Calculated properties

BaLa2Cu6 (P6/mmm) | r²SCAN | Im ε_inter at ħω = 3 eV: 9.0 | Im ε_inter at ħω = 5 eV: 4.4
Hf2AuSb3 (P-4m2) | r²SCAN | Im ε_inter at ħω = 3 eV: 16 | Im ε_inter at ħω = 5 eV: 12
La2Pd3AuGa4 (P-4m2) | r²SCAN | Im ε_inter at ħω = 0.5 eV: 95 | Im ε_inter at ħω = 0.75 eV: 55 | Im ε_inter at ħω = 1 eV: 34 | Im ε_inter at ħω = 1.25 eV: 23 | Im ε_inter at ħω = 1.5 eV: 19 | Im ε_inter at ħω = 2 eV: 14
Ta4Cr3 (P6/mmm) | r²SCAN | Im ε_inter at ħω = 3 eV: 21 | Im ε_inter at ħω = 5 eV: 9.2
Pd6PtZn5 (Immm) | r²SCAN | Im ε_inter at ħω = 3 eV: 10 | Im ε_inter at ħω = 5 eV: 5.4
Sr2RuRhGe2 (P-4m2) | r²SCAN | Im ε_inter at ħω = 3 eV: 9.5 | Im ε_inter at ħω = 5 eV: 5.8
LaCu4Ge2 (Cmmm) | r²SCAN | Im ε_inter at ħω = 3 eV: 11 | Im ε_inter at ħω = 5 eV: 8.9
La3YAg4 (P4/mmm) | r²SCAN | Im ε_inter at ħω = 3 eV: 7.2 | Im ε_inter at ħω = 5 eV: 5.2